- monoclinic ZrO2 in P21/c, Co on Zr's site, charge 0, spin 5/2, about C1 symmetry, nucleus: O with 1 Co at 1.84 Å and 2 Zr at 2.11 to 2.18 Å, 1.84 Å from the atom with the most spin: HSE06 spin-up minus spin-down p occupation in the atom's PAW sphere 0.260 electrons
- cubic yttrium(III) oxide, Ge dopant on an Y site, charge 0, spin 1/2, on the Y site with 6 O at a mean 2.28 Å, about C3 symmetry, nucleus: O with 3 Y at 2.17 to 2.23 Å, 2.62 Å from the atom with the most spin, mean of 3 alike: HSE06 (remark: this charge is never the stable one) spin-up minus spin-down p occupation in the atom's PAW sphere 0.042 electrons
- orthorhombic hafnium dioxide in Pca2_1, Mg dopant on a Hf site adjacent to an O-site vacancy, charge +1, spin 1/2, on the O site with 3 Hf at a mean 2.10 Å, about C1 symmetry, nucleus: O with 2 Hf at 2.14 to 2.24 Å and 1 Mg at 2.24 Å, with the most spin: HSE06 (remark: this charge is never the stable one; the electron may be partly the host's own) spin-up minus spin-down p occupation in the atom's PAW sphere 0.672 electrons
- alpha-aluminium oxide in R-3c, Ge dopant on an Al site adjacent to a Si dopant on an Al site, charge +1, spin 1/2, about C1 symmetry, nucleus: O with 3 Al at 1.84 to 1.94 Å and 1 Ge at 2.14 Å, 2.14 Å from the atom with the most spin: HSE06 (remark: this charge is never the stable one) spin-up minus spin-down p occupation in the atom's PAW sphere 0.059 electrons
- hexagonal boron nitride, O dopant on a N site adjacent to a B-site vacancy, at the measured lattice, charge 0, spin 1, about C2v symmetry, nucleus: N with 3 B at 1.44 to 1.46 Å, 2.37 Å from the atom with the most spin, mean of 2 alike: HSE06 spin-up minus spin-down p occupation in the atom's PAW sphere 0.033 electrons
- β-Ga2O3 in C2/m, F on O's site next to Li on Ga's site, charge +1, spin 1, on the Ga site with 4 O at a mean 1.84 Å and the O site with 3 Ga at a mean 1.91 Å, about Cs symmetry, nucleus: O with 2 Ga at 1.89 to 2.01 Å and 1 Li at 1.93 Å, with the most spin, mean of 2 alike: HSE06 spin-up minus spin-down p occupation in the atom's PAW sphere 0.665 electrons
- aluminium nitride, Zn dopant on an Al site adjacent to a Zn dopant on an Al site, charge 0, spin 1, about Cs symmetry, nucleus: N with 2 Al at 1.86 to 1.87 Å and 2 Zn at 1.98 to 2.20 Å, with the most spin: HSE06 (remark: sensitive to the k-mesh) spin-up minus spin-down p occupation in the atom's PAW sphere 0.440 electrons
- magnesium monoxide, Na dopant on a Mg site, charge 0, spin 1/2, about Cs symmetry, nucleus: O with 6 Mg at 2.09 to 2.14 Å, 2.88 Å from the atom with the most spin: HSE06 (remark: HSE06, which gave the structure, may spread the hole too far; its structure isn't quite that of the measured centre) spin-up minus spin-down p occupation in the atom's PAW sphere 0.054 electrons
- HfZrO4 in Pc, Al on Hf's site next to N on O's site, polar orthorhombic phase, Hf and Zr in alternate (001) planes, charge -1, spin 1/2, on the O site with 2 Hf and 1 Zr at a mean 2.11 Å, about C1 symmetry, nucleus: O with 1 Hf at 2.02 Å and 2 Zr at 2.02 to 2.12 Å, 2.9 Å from the atom with the most spin: HSE06 (remark: this charge is never the stable one) spin-up minus spin-down p occupation in the atom's PAW sphere 0.012 electrons
- alpha-quartz germanium oxide, Mg dopant on a Ge site, charge +2, spin 2, about C1 symmetry, nucleus: O with 2 Ge at 1.75 to 1.76 Å, 5.56 Å from the atom with the most spin: HSE06 (remark: a lower, rearranged state exists; the ground state is unsure) spin-up minus spin-down p occupation in the atom's PAW sphere 0.024 electrons